First-principles data

With HSE06, we obtain for a complex of O-site F and Hf-site Al (FO–AlHf) in monoclinic ordered Hf$_{0.5}$Zr$_{0.5}$O$_2$ [Pc, no. 7] (ordered alloy, ground-state structure in each charge state) (remark: not checked against measurements) a change in formation energy at a hydrostatic volume change of -1.5% (charge 0) of -42 meV, a change in formation energy at a hydrostatic volume change of +1.5% (charge 0) of 23 meV, a change in formation energy at -2% biaxial strain in the (001) plane (charge 0) of -146 meV, a change in formation energy at +2% biaxial strain in the (001) plane (charge 0) of -16 meV, a change in formation energy at -1% strain under uniaxial stress along [100] (charge 0) of 22 meV and a change in formation energy at +1% strain under uniaxial stress along [100] (charge 0) of -38 meV. With r2SCAN-D4//ωB97X-D3(BJ), we obtain for gaseous HfCpCl (name: chloro(cyclopentadienyl)hafnium) (remark: not checked against measurements) an anion vertical detachment energy of 0.70 eV. With r²SCAN, we obtain for O in an interstitial position (O$_\text{i}$) in cubic Cu [Fm$\bar{3}$m, no. 225] (P_O$_2$ = 1 bar, solid solution only, compounds not considered) (remark: this method missed its lab check on heats of solution) a log10 of the solubility in O atoms per host atom (100 °C) of -5.7, a log10 of the solubility in O atoms per host atom (400 °C) of -5.2 and a log10 of the solubility in O atoms per host atom (800 °C) of -4.9. With transition-state theory on r2SCAN+rVV10, we obtain for the reaction Si-O + HF → Si-F + H-O of one molecule with one Si-O bond in Al$_2$SiO$_5$ with an amorphous structure (one scissile bond (1.58 Å, chosen for a low TS), attacked Si center bound to 4 O, leaving-group O to 1 Si and 1 Al at 142° to the scissile bond) (remark: not checked against measurements; a learned potential made the glass; other bonds change too; the highest of 4 saddles; the H passes by way of another atom; the attacked bond doesn't fully break; no tunnelling or back reaction) a log10 of the prefactor in s⁻¹ (including the zero-point term, 25 °C) of 11.9, a log10 of the prefactor in s⁻¹ (including the zero-point term, 400 °C) of 12.2 and a log10 of the prefactor in s⁻¹ (including the zero-point term, 900 °C) of 12.3. With rev-vdW-DF2, we obtain for CHCNC* → CHC* + CN* on Ru(10$\bar{1}$5) (remark: this method missed its lab check) an activation barrier from the adsorbed reactant of 0.62 eV. Calculations on a free pair of neutral fluorine and gallium atoms (lowest-lying electronic state obtained) with scalar-relativistic r2SCAN yield an energy of the next electron configuration found above the lowest (0.15 Å apart) of 0.98 eV, an energy of the next electron configuration found above the lowest (0.5 Å apart) of 0.37 eV, an energy of the next electron configuration found above the lowest (0.6 Å apart) of 0.16 eV, an energy of the next electron configuration found above the lowest (0.7 Å apart) of 0.94 eV and an energy of the next electron configuration found above the lowest (0.8 Å apart) of 0.34 eV. Calculations on gaseous As(CF3)3 (name: tris(trifluoromethyl)arsine) with B2GP-PLYP-D3(BJ)//ωB97X-D3(BJ) (remark: not checked against measurements) yield an adiabatic electron affinity of 0.87 eV and an anion vertical detachment energy of 2.93 eV. Calculations on an O atom (in Cl2HOZr; bonded to H and Zr, and to In of the surface) of the adsorbed product of the step O-ZrCl3* + H2O → O-ZrCl2(OH)* + HCl (earlier: ZrCl4 binds at O-H and loses Cl as HCl) on amorphous InGaZnO4 with 6.9 OH per nm² (coverage 0.86 per nm²) with r2SCAN+rVV10 (remark: one small patch, and a learned potential made the glass; the surface is metastable, as it has a lower form; the product may have lower forms) yield a bond length O-H of 0.96 Å, a bond length O-Zr of 2.14 Å, a bond length O-In (to the surface) of 2.19 Å and a height above the adsorbate-free surface's top heavy atom of 0.3 Å. With r2SCAN ΔSCF, we obtain for the mean line of the regular Ti atoms inside the electrode in a stack of orthorhombic Hf$_{0.5}$Zr$_{0.5}$O$_2$ capacitor with TiN(111) electrodes (remark: one small model of the interface) a core-level Ti 2p3/2 binding energy (from the Fermi level, calibrated to one measured line) of 455.11 eV. With PBE0-D3(BJ), we obtain for the gas-phase reaction Hf(SiMe3)(OMe)3 → Hf(OMe)3 + SiMe3 a Hf-Si distance to the leaving ligand in the reactant of 2.746 Å, a total Wiberg-Mayer bond order to the leaving ligand of 0.82, a relaxed force constant of the bond that breaks of 107 N/m, a Bader charge on the leaving ligand in the reactant of -0.41 e and an electronic dissociation energy to unrelaxed fragments of 272 kJ/mol. With r2SCAN+rVV10, we obtain for polar orthorhombic (space group No. 29) HfO$_2$ co-substituted with Gd (12.5% of cation sites) and Ce (6.25% of cation sites) plus compensating O-site vacancies (3.12% of O sites) (zero external stress, one Hf$_{26}$Gd$_4$Ce$_2$O$_{62}$ SQS supercell, one domain, index 1 for the long axis and 3 for the polar axis, pointing along P relative to fluorite) (remark: the polar phase is strongly distorted) a clamped-ion piezoelectric constant e33 of 0.37 C/m², an internal-strain part of the piezoelectric constant e33 of -0.88 C/m² and a clamped-ion elastic constant C33 of 439 GPa. Calculations on the elementary step SiClCH₂CHCH₂* → CH₂CHCH₂* + SiCl* on CoSi(100) with mixed Co/Si termination with harmonic transition-state theory on RPBE//rev-vdW-DF2 yield a log10 of the forward rate constant in s⁻¹ (200 °C) of 2.6, a log10 of the forward rate constant in s⁻¹ (300 °C) of 4.4, a log10 of the forward rate constant in s⁻¹ (400 °C) of 5.7 and a log10 of the backward rate constant in s⁻¹ (300 °C, per site at unit coverages) of 6.1. With HSE06 on r2SCAN geometries, we obtain for Sc-doped ZnO (P63mc, 2.78% of Zn sites substituted, 1.2×10²¹ cm⁻³) (periodic neutral impurities, r2SCAN lattice of the undoped host, spin-orbit coupling neglected) (remark: not checked against measurements) a Fermi level above the conduction band edge (undoped host with as many electrons in rigid bands) of 1.175 eV and a density of states at the Fermi level (undoped host with as many electrons in rigid bands) of 1.9e+21 per eV per cm³. Calculations on wurtzite GaN with Zn on 12.5% of the cation sites and Mo on 4.17% of the cation sites (stress-free, one quasi-random Ga40Zn6Mo2N48 cell, lowest unconstrained path found for polarization reversal in 48 formula units) with HSE06 on r2SCAN+rVV10 geometries yield a computed band gap (at the transition state) of 1.42 eV. Calculations on Cd-doped wurtzite ZnO with Cd on 25% of cation sites ((0001) thin film under +3% biaxial strain, one quasirandom Zn$_{36}$Cd$_{12}$O$_{48}$ supercell) with LDA (remark: not checked against measurements) yield a lattice constant a of 3.376 Å and a lattice constant c of 5.059 Å. With r²SCAN, we obtain for a free-standing 0.7 nm thick (110) film of Ta [Im-3m] (3 atomic layers, with 6.5 O atoms/nm² adsorbed in an ordered layer on the top face, 300 K, current along [1-1-1]) (remark: not checked against measurements) a ballistic conductance per width (Fermi level shifted by -0.2 eV) of 7.76 G₀/nm, a ballistic conductance per width (Fermi level shifted by -0.1 eV) of 8.04 G₀/nm, a ballistic conductance per width (Fermi level shifted by +0.1 eV) of 8.37 G₀/nm and a ballistic conductance per width (Fermi level shifted by +0.2 eV) of 8.52 G₀/nm. With r2SCAN+rVV10, we obtain for tetragonal (P42/nmc) Hf0.5Zr0.5O2 with Gd on 6.25% of the cation sites and compensating vacancies on 1.56% of the O sites (clamped to the polar phase's (001) plane at 0% biaxial strain, in its own lowest orientation, one quasi-random Hf15Zr15Gd2O63 cell) a volume per cation site of 33.95 Å³ and a mean in-plane stress (positive if tensile) of 0.9 GPa. Calculations on the 54 Zn atoms in a-In-Zn-O (cation ratio In:Zn = 1:3) (defect-free, melt-quenched sample 2) with HSE06 on r2SCAN geometries (remark: such values missed their lab check; a learned potential made the glass) yield a mean size of the quadrupole coupling C_Q of ⁶⁷Zn (over all) of 20.2 MHz, a mean size of the quadrupole coupling C_Q of ⁶⁷Zn (over the 38 bonded to 4 O) of 19.8 MHz and a mean size of the quadrupole coupling C_Q of ⁶⁷Zn (over the 15 bonded to 5 O) of 19.6 MHz. With r2SCAN+rVV10, we obtain for the perovskite compound BaTiO$_3$ (R3m structure at its equilibrium lattice parameters) (remark: not checked against measurements) a share of O in the valence band edge of 0.99, a share of Ti in the conduction band edge of 0.89 and a share of O in the conduction band edge of 0.09. Calculations on F on O's site in amorphous Ga-Zn oxide (Ga:Zn = 1:1) (at an O site originally bonded to Ga at 1.83 Å, Ga at 1.88 Å, Zn at 1.99 Å, Fermi level at the conduction band minimum, against ½F2 and ½O2) with HISS (remark: a learned potential made the glass; not checked against measurements; one site in one model; includes a lasting rearrangement of the glass) yield a formation energy (charge -1) of -0.11 eV. Calculations on an O atom (bonded to 2 In and 1 Ga; 3.46 Å from the defect) at interstitial H (charge -1; as H on metal; nearest metals In at 1.8 Å, In at 2.0 Å, Ga at 3.3 Å, Ga at 3.4 Å and Ga at 3.5 Å) in amorphous In-Ga oxide (In:Ga = 3:1) with LAK on r2SCAN geometries (remark: such values missed their lab check; a learned potential made the glass; usually not the lowest form at this charge; includes a lasting rearrangement of the glass) yield a quadrupole coupling C_Q of ¹⁷O of 4.94 MHz. Calculations on the etch reaction CdF2(s) + CH4(g) → CdF(CH3)(g) + HF(g) of CdF$_2$ bulk phase [Fm-3m] with ωB97M-V//r2SCAN+rVV10 (remark: only r2SCAN+rVV10 has a lab check's verdict) yield an overall reaction energy per atom removed of 3.64 eV. Calculations on In-site Al (AlIn) in c-In$_2$O$_3$ (global-minimum configuration found for each charge state) with HSE06 (remark: not checked against measurements) yield a relaxation volume (charge 0) of -11.8 Å³, a slope of the formation energy with tensile biaxial strain in the (001) plane (charge 0) of 129 meV/%, a slope of the formation energy with tensile strain under uniaxial stress along [110] (charge 0, minimum over orientations) of 33 meV/% and a slope of the formation energy with tensile strain under uniaxial stress along [110] (charge 0, maximum over orientations) of 54 meV/%. Calculations on the gas-phase EI fragmentation pathway GeH$_2$(CF$_3$) + e⁻ → GeH(CF$_3$) + H⁺ + 2e⁻ with B2GP-PLYP-D3(BJ)//ωB97X-D3(BJ) (remark: not checked against measurements) yield a thermochemical threshold energy at 0 K of 15.84 eV.